Computed values

Q: What does r2SCAN+rVV10 give for the reaction O-Ti(OiPr)3* → O-TiH(OiPr)2* + Me2C=O (β-hydride elimination; following O-H* + Ti(OiPr)4 → O-Ti(OiPr)3* + iPrOH; the grafted Ti is bonded to one O and one OH of the surface) on hydroxylated anatase TiO2(001), with 4.7 terminal OH per nm² (1.28 nm² cell) (remark: the saddle may be that of another motion)?
A: The Bader charge of the reacting Ti atom at the transition state is 2.22 e, the Bader charge of the reacting C atom at the transition state is 1.00 e, the Bader charge of the reacting O atom at the transition state is -1.24 e and the Bader charge of the reacting H atom at the transition state is -0.45 e.